Computed values

At the r²SCAN level, C on Ge's site next to interstitial O in diamond-cubic Ge (space group Fd-3m) (at the measured lattice, charge 0, Cs symmetry, local vibrational mode: the 5th highest of 5) shows a fractional contribution of the defect's oxygen atom to the kinetic energy of the mode of 0.49, a kinetic energy fraction of the mode localized on a Ge neighbor at 1.76 Å from the defect O of 0.24, a kinetic energy fraction of the mode localized on a Ge neighbor at 1.79 Å from the defect O of 0.23 and a displacement angle θ relative to ⟨111⟩ (defect O) of 20 °.

At the r²SCAN level, the N-N pair (N_i–N_i) in wurtzite gallium nitride (space group P6_3mc) (charge 0, C1 symmetry, local vibrational mode: the highest of 7 found about its light atoms, shared by the defect's N and N) shows a proportion of the vibrational mode's kinetic energy carried by the other atom of the defect's N pair of 0.50, a proportion of the vibrational mode's kinetic energy carried by one atom of the defect's nitrogen pair of 0.50 and a polar angle θ of the displacement relative to c (other N of the two in the defect) of 36 °.

According to r²SCAN, the Al-Li pair (Al_Zn–Li_Zn) in B4 zinc oxide (charge 0, Cs symmetry, local vibrational mode: the 3rd highest of 10, mainly a stretch of O-Al) has a fractional contribution of the defect's aluminum atom to the kinetic energy of the mode of 0.35, a fractional contribution to the mode's kinetic energy from the larger contributor of 2 oxygen atoms 1.80 Å from the defect's aluminum of 0.28, a KE(O)/KE(mode) for O at 1.80 Å from defect Al (lower ratio of 2 such atoms) of 0.14, a squared amplitude of the normalised mass-weighted eigenvector on one O atom at a distance of 1.79 Å from the defect Al of 0.14 and an angle of the mode eigenvector to the crystallographic c axis at the defect's aluminum atom of 16 °.

According to r²SCAN, the B-vacancy pair (B_Si–V_C) in 4H-silicon carbide (4H polytype, charge 0, Cs symmetry, local vibrational mode: the highest of 2, mostly of atoms other than the defect's B, in a phonon gap) has a kinetic energy fraction of the mode localized on the larger contributor of the 2 C neighbors at 1.64 Å from the defect B of 0.27, a kinetic energy fraction of the mode localized on the smaller contributor of the 2 C neighbors at 1.64 Å from the defect B of 0.22, a mode kinetic energy fraction on the larger contributor of 2 nearby C atoms of 0.10, a fraction of the mode's kinetic energy on a nearby C atom (smaller contribution of 2 such atoms) of 0.06, a kinetic energy fraction of the mode localized on a C neighbor at 1.65 Å from the defect B of 0.04 and a fractional contribution of the defect's boron atom to the kinetic energy of the mode of 0.03.

At the r²SCAN level, C on La's site in hexagonal La2O3 (space group P-3m1) (charge +1, at a 4-fold site of O, 4-fold site of O and a 4-fold site of O, C1 symmetry, local vibrational mode: the 4th highest of 6) (remark: the structure may be metastable in r2SCAN) shows a fractional contribution of the defect's carbon atom to the kinetic energy of the mode of 0.79, a fractional contribution to the mode's kinetic energy from the larger contributor of 2 oxygen atoms 1.30 Å from the defect's carbon of 0.07, a KE(O)/KE(mode) for O at 1.30 Å from defect C (lower ratio of 2 such atoms) of 0.07, a squared amplitude of the normalised mass-weighted eigenvector on one O atom at a distance of 1.31 Å from the defect C of 0.07 and an angle of the mode eigenvector to the crystallographic c axis at the defect's carbon atom of 1 °.

At the r²SCAN level, the Si-vacancy pair (Si_Hf–V_Hf) in ferroelectric orthorhombic hafnium oxide (charge -4, C1 symmetry, local vibrational mode: the 3rd highest of 3, mostly of atoms other than the defect's Si) (remark: may lie within the host's longitudinal optical band) shows a squared amplitude of the normalised mass-weighted eigenvector on one O atom at a distance of 1.66 Å from the defect Si of 0.43, a squared amplitude of the normalised mass-weighted eigenvector on one O atom at a distance of 1.65 Å from the defect Si of 0.13, a kinetic energy fraction of the mode localized on an O atom near the defect of 0.12, a fractional contribution of the defect's silicon atom to the kinetic energy of the mode of 0.10, a squared amplitude of the normalised mass-weighted eigenvector on one O atom at a distance of 1.58 Å from the defect Si of 0.05 and a squared amplitude of the normalised mass-weighted eigenvector on one O atom at a distance of 1.71 Å from the defect Si of 0.05.

According to r²SCAN, the Mg-N pair (Mg_Zr–N_O) in monoclinic zirconia (space group P2_1/c) (charge +3, at a 3-fold site of O, C1 symmetry, local vibrational mode: the highest of 3) has a fractional contribution of the defect's nitrogen atom to the kinetic energy of the mode of 0.56, a squared amplitude of the normalised mass-weighted eigenvector on one O atom at a distance of 1.26 Å from the defect N of 0.34 and a squared amplitude of the normalised mass-weighted eigenvector on one O atom at a distance of 1.27 Å from the defect N of 0.10.

At the r²SCAN level, the N-N pair (N_O–N_O) in magnesium oxide (space group Fm-3m) (charge +2, D2h symmetry, local vibrational mode: the 2nd highest of 2) shows a kinetic energy fraction of the mode localized on the larger contributor of the 2 Mg neighbors at 2.01 Å from the defect N of 0.21, a proportion of the vibrational mode's kinetic energy carried by the other atom of the defect's N pair of 0.21, a kinetic energy fraction of the mode localized on the smaller contributor of the 2 Mg neighbors at 2.01 Å from the defect N of 0.21, a proportion of the vibrational mode's kinetic energy carried by one atom of the defect's nitrogen pair of 0.20 and an angular deviation from ⟨110⟩ of the motion of the other atom of the defect's nitrogen pair of 0 °.

According to r²SCAN, the Be-Ti pair (Be_Ga–Ti_Ga) in beta-gallium oxide (space group C2/m) (charge 0, at a 4-fold site of Ga and a 6-fold site of Ga, C1 symmetry, local vibrational mode: the only one) (remark: may lie within the host's longitudinal optical band) has a fractional contribution of the defect's beryllium atom to the kinetic energy of the mode of 0.58, a squared amplitude of the normalised mass-weighted eigenvector on one O atom at a distance of 1.62 Å from the defect Be of 0.12 and a squared amplitude of the normalised mass-weighted eigenvector on one O atom at a distance of 1.63 Å from the defect Be of 0.10.

According to r²SCAN, the Cl-H pair (Cl_O–H_i) in cuprite cuprous oxide (charge -2, C1 symmetry, local vibrational mode: the highest of 3, mainly a stretch of Cu-H) (remark: the structure may be metastable in r2SCAN) has a fractional contribution of the defect's hydrogen atom to the kinetic energy of the mode of 0.99 and a displacement angle θ relative to ⟨111⟩ (defect H) of 20 °.

According to r²SCAN, the Ca-H pair (Ca_Y–H_i) in cubic yttrium oxide (space group Ia-3) (charge 0, C1 symmetry, local vibrational mode: the highest of 3, mainly a stretch of O-H) has a fractional contribution of the defect's hydrogen atom to the kinetic energy of the mode of 0.94, a squared amplitude of the normalised mass-weighted eigenvector on one O atom at a distance of 0.98 Å from the defect H of 0.06 and a displacement angle θ relative to ⟨111⟩ (defect H) of 7 °.

At the r²SCAN level, the Si-O pair (Si_In–O_i) in cubic indium oxide (charge -1, C1 symmetry, local vibrational mode: the 6th highest of 6 found about its light atoms) (remark: further local modes may be missing; may lie within the host's longitudinal optical band) shows a fraction of the mode's kinetic energy on one O atom 2.48 Å from the defect O atom of 0.40, a fractional contribution of the defect's oxygen atom to the kinetic energy of the mode of 0.18, a fraction of the mode's kinetic energy on one O atom 2.62 Å from the defect O atom of 0.06, a fractional contribution of the defect's silicon atom to the kinetic energy of the mode of 0.03 and a squared amplitude of the normalised mass-weighted eigenvector on one O atom at a distance of 1.66 Å from the defect Si of 0.02.

According to r²SCAN, Ga on As's site next to N on As's site in zinc-blende GaAs (space group F-43m) (charge -1, Cs symmetry, local vibrational mode: the 3rd highest of 3) (remark: the cell may be too small) has a fractional contribution of the defect's nitrogen atom to the kinetic energy of the mode of 0.94, a kinetic energy fraction of the mode localized on a Ga neighbor at 2.08 Å from the defect N of 0.02 and a displacement angle θ relative to ⟨111⟩ (defect N) of 23 °.

At the r²SCAN level, a P substitutional on Ge (P_Ge) in α-quartz germanium dioxide (space group P3_121) (charge +1, C2 symmetry, local vibrational mode: the 2nd highest of 9, mainly a stretch of O-P) shows a highest single-atom kinetic energy fraction of the mode among 3 O neighbors at 1.54 Å from the defect P atom of 0.36, a fractional contribution of the defect's phosphorus atom to the kinetic energy of the mode of 0.30, a fraction of the mode's kinetic energy on an O atom 1.54 Å from the defect's P (2nd largest fraction among 3 such atoms) of 0.17, a mode kinetic energy fraction on O at 1.54 Å from the defect P atom (3rd highest value among 3 such neighbors) of 0.04 and an angle of the mode eigenvector to the crystallographic c axis at the defect's phosphorus atom of 59 °.

At the r²SCAN level, a vacancy of As next to interstitial H in zinc-blende AlAs (space group F-43m) (charge 0, C2v symmetry, local vibrational mode: the 3rd highest of 7, a bend or wag of H across its bonds to Al and Al) (remark: the cell may be too small; may depend on the cell's size and k-points) shows a fractional contribution of the defect's hydrogen atom to the kinetic energy of the mode of 0.97 and a displacement angle θ relative to ⟨110⟩ (defect H) of 0 °.

According to r²SCAN, the P-H pair (P_In–H_i) in ZB indium phosphide (charge +1, C3v symmetry, local vibrational mode: the 7th highest of 9 found about its light atoms, mostly of atoms other than the defect's H and P, in a phonon gap) (remark: further local modes may be missing) has a fraction of the mode's kinetic energy on one P atom 2.27 Å from the defect P (largest among 3 such atoms) of 0.30, a weight in the mode's kinetic energy distribution (KED) of a single P at 2.27 Å from the defect P, 2nd highest of 3 such atoms of 0.30 and a fraction of the mode's kinetic energy on one P atom 2.27 Å from the defect P (3rd largest among 3 such atoms) of 0.28.